First-principles data

r2SCAN+rVV10 predicts that a slab model of the orthorhombic Pbcn ZrO₂ (101) surface (free-standing, 7 cation layers) (indexed on a 5.0 × 5.6 × 5.2 Å cell, bare) (remark: not checked against measurements; the Pbcn crystal isn't quite a minimum) has a surface stress component parallel to the 5.62 Å lattice vector (positive = tensile) of 3.33 N/m, a surface stress perpendicular to the 5.62 Å cell edge (tensile positive) of 4.44 N/m and a shear surface stress along the 5.62 Å cell edge (absolute value) of 0.90 N/m.